Calculated properties

AgCuI$_2$ (space group P4/nmm); HSE06; calculated minimum vertical gap between the valence and conduction bands: 2.32 eV
Y$_2$ScO$_3$Cl$_3$ (space group C2/m); r2SCAN; calculated minimum vertical gap between the valence and conduction bands: 4.52 eV
NaMgVO$_4$ (space group Pnma); r2SCAN; calculated minimum vertical gap between the valence and conduction bands: 4.13 eV
Sb$_2$O$_3$ (space group Pccn); HSE06; calculated minimum vertical gap between the valence and conduction bands: 3.19 eV [experiment: optical gap 3.3 eV (orthorhombic)]
K3Cu3Se2S (space group Cmcm); HSE06; calculated minimum vertical gap between the valence and conduction bands: 1.53 eV
Ba$_3$AgSbO$_6$ (space group R$\bar{3}$c); r2SCAN; calculated minimum vertical gap between the valence and conduction bands: 2.88 eV